## Mg2Rh5GeB2 [P4/mbm], r2SCAN structure
r2SCAN with spin–orbit coupling + Boltzmann transport with a constant mean free path results
remark: not checked against measurements
transverse orbital magnetoresistance Δρ/ρ (averaged over three axes, with field times mean free path at 100 T nm): 6.3 %
transverse orbital magnetoresistance Δρ/ρ (averaged over three axes, with field times mean free path at 1000 T nm): 130 %
longitudinal orbital magnetoresistance Δρ/ρ (averaged over three axes, with field times mean free path at 100 T nm): 2.0 %
longitudinal orbital magnetoresistance Δρ/ρ (averaged over three axes, with field times mean free path at 1000 T nm): 29 %

## Nb5B6 [Cmmm], r2SCAN structure, axes a < c < b
LAK + Boltzmann transport with a constant mean free path results
remark: not checked against measurements
transverse orbital magnetoresistance Δρ/ρ (averaged over three axes, with field times mean free path at 100 T nm): 2.2 %
transverse orbital magnetoresistance Δρ/ρ (averaged over three axes, with field times mean free path at 1000 T nm): 53 %
longitudinal orbital magnetoresistance Δρ/ρ (averaged over three axes, with field times mean free path at 100 T nm): 0.88 %
longitudinal orbital magnetoresistance Δρ/ρ (averaged over three axes, with field times mean free path at 1000 T nm): 15 %

## beta1-NiZn [P4/mmm, #123], geometry optimized at the r²SCAN level
r2SCAN + Boltzmann transport with a constant mean free path results
remark: not checked against measurements
transverse orbital magnetoresistance Δρ/ρ (averaged over three axes, with field times mean free path at 100 T nm): 0.46 %
transverse orbital magnetoresistance Δρ/ρ (averaged over three axes, with field times mean free path at 1000 T nm): 15 %
longitudinal orbital magnetoresistance Δρ/ρ (averaged over three axes, with field times mean free path at 100 T nm): 0.084 %
longitudinal orbital magnetoresistance Δρ/ρ (averaged over three axes, with field times mean free path at 1000 T nm): 2.0 %

## Zr5NiSb3 [P6_3/mcm, #193], geometry optimized at the r²SCAN level
LAK + Boltzmann transport with a constant mean free path results
remark: not checked against measurements
transverse orbital magnetoresistance Δρ/ρ (averaged over three axes, with field times mean free path at 100 T nm): 3.4 %
transverse orbital magnetoresistance Δρ/ρ (averaged over three axes, with field times mean free path at 1000 T nm): 92 %
longitudinal orbital magnetoresistance Δρ/ρ (averaged over three axes, with field times mean free path at 100 T nm): 1.6 %
longitudinal orbital magnetoresistance Δρ/ρ (averaged over three axes, with field times mean free path at 1000 T nm): 23 %

## Zr5Te4 [I4/m], r2SCAN structure
r2SCAN with spin–orbit coupling + Boltzmann transport with a constant mean free path results
remark: not checked against measurements
transverse orbital magnetoresistance Δρ/ρ (averaged over three axes, with field times mean free path at 100 T nm): 2.2 %
transverse orbital magnetoresistance Δρ/ρ (averaged over three axes, with field times mean free path at 1000 T nm): 64 %
longitudinal orbital magnetoresistance Δρ/ρ (averaged over three axes, with field times mean free path at 100 T nm): 1.1 %
longitudinal orbital magnetoresistance Δρ/ρ (averaged over three axes, with field times mean free path at 1000 T nm): 32 %

## ScAu2 [I4/mmm, #139], geometry optimized at the r²SCAN level
r2SCAN + Boltzmann transport with a constant mean free path results
remark: not checked against measurements
transverse orbital magnetoresistance Δρ/ρ (averaged over three axes, with field times mean free path at 100 T nm): 0.41 %
transverse orbital magnetoresistance Δρ/ρ (averaged over three axes, with field times mean free path at 1000 T nm): 18 %
longitudinal orbital magnetoresistance Δρ/ρ (averaged over three axes, with field times mean free path at 100 T nm): 0.23 %
longitudinal orbital magnetoresistance Δρ/ρ (averaged over three axes, with field times mean free path at 1000 T nm): 9.6 %

## LaNi2B2C [I4/mmm, #139], geometry optimized at the r²SCAN level
LAK + Boltzmann transport with a constant mean free path results
remark: not checked against measurements
transverse orbital magnetoresistance Δρ/ρ (averaged over three axes, with field times mean free path at 100 T nm): 0.66 %
transverse orbital magnetoresistance Δρ/ρ (averaged over three axes, with field times mean free path at 1000 T nm): 21 %
longitudinal orbital magnetoresistance Δρ/ρ (averaged over three axes, with field times mean free path at 100 T nm): 0.38 %
longitudinal orbital magnetoresistance Δρ/ρ (averaged over three axes, with field times mean free path at 1000 T nm): 13 %

## β-PdH, geometry optimized at the r²SCAN level
r2SCAN + Boltzmann transport with a constant mean free path results
remark: not checked against measurements; the lattice has imaginary phonons at 295 K in one or more functionals
transverse orbital magnetoresistance Δρ/ρ (averaged over three axes, with field times mean free path at 100 T nm): 0.036 %
transverse orbital magnetoresistance Δρ/ρ (averaged over three axes, with field times mean free path at 1000 T nm): 2.9 %
longitudinal orbital magnetoresistance Δρ/ρ (averaged over three axes, with field times mean free path at 100 T nm): 0.091 %
longitudinal orbital magnetoresistance Δρ/ρ (averaged over three axes, with field times mean free path at 1000 T nm): 8.1 %

## La3Pd4Ge4 [Immm, #71], structure optimized with r2SCAN, axes chosen so that c > b > a
LAK + Boltzmann transport with a constant mean free path results
remark: not checked against measurements
transverse orbital magnetoresistance Δρ/ρ (averaged over three axes, with field times mean free path at 100 T nm): 2.9 %
transverse orbital magnetoresistance Δρ/ρ (averaged over three axes, with field times mean free path at 1000 T nm): 68 %
longitudinal orbital magnetoresistance Δρ/ρ (averaged over three axes, with field times mean free path at 100 T nm): 1.0 %
longitudinal orbital magnetoresistance Δρ/ρ (averaged over three axes, with field times mean free path at 1000 T nm): 15 %

## BaZnPb [P6_3/mmc, #194], geometry optimized at the r²SCAN level
r2SCAN + Boltzmann transport with a constant mean free path results
remark: not checked against measurements
transverse orbital magnetoresistance Δρ/ρ (averaged over three axes, with field times mean free path at 100 T nm): 2.9 %
transverse orbital magnetoresistance Δρ/ρ (averaged over three axes, with field times mean free path at 1000 T nm): 110 %
longitudinal orbital magnetoresistance Δρ/ρ (averaged over three axes, with field times mean free path at 100 T nm): 0.23 %
longitudinal orbital magnetoresistance Δρ/ρ (averaged over three axes, with field times mean free path at 1000 T nm): 2.8 %

## NbVP [Pnma, #62], r2SCAN-relaxed structure, b < a < c
r2SCAN + Boltzmann transport with a constant mean free path results
remark: not checked against measurements
transverse orbital magnetoresistance Δρ/ρ (averaged over three axes, with field times mean free path at 100 T nm): 2.7 %
transverse orbital magnetoresistance Δρ/ρ (averaged over three axes, with field times mean free path at 1000 T nm): 60 %
longitudinal orbital magnetoresistance Δρ/ρ (averaged over three axes, with field times mean free path at 100 T nm): 1.4 %
longitudinal orbital magnetoresistance Δρ/ρ (averaged over three axes, with field times mean free path at 1000 T nm): 26 %

## YRh3C [Pm-3m, #221], geometry optimized at the r²SCAN level
HSE06 + Boltzmann transport with a constant mean free path results
remark: not checked against measurements
transverse orbital magnetoresistance Δρ/ρ (averaged over three axes, with field times mean free path at 100 T nm): 0.83 %
transverse orbital magnetoresistance Δρ/ρ (averaged over three axes, with field times mean free path at 1000 T nm): 52 %
longitudinal orbital magnetoresistance Δρ/ρ (averaged over three axes, with field times mean free path at 100 T nm): 0.074 %
longitudinal orbital magnetoresistance Δρ/ρ (averaged over three axes, with field times mean free path at 1000 T nm): 0.98 %